With vdW-DF3-opt2, we obtain for P3Cl in Cmc21 a lowest ω_opt(Γ) (< 0 if imaginary) of -127.2 cm⁻¹.

Calculations on TaNbCu3Al3 intermetallic in P4mm with hybrid DFT (HSE06) yield an average volume per atom of 14.8 Å³ per atom.